Simulation summary

HSE run on LaAlTa₂O₈ (space group Cm, monoclinic), neutral V_Al, periodic cell with 48 atoms (remark: doubtful) finished: calculated widest gap in the density of states around E_F = 2.542 eV
TM run on WSTe (space group Cm, monoclinic) finished: calculated widest gap in the density of states around E_F = 0.546 eV, calculated HOMO-LUMO gap = 0.546 eV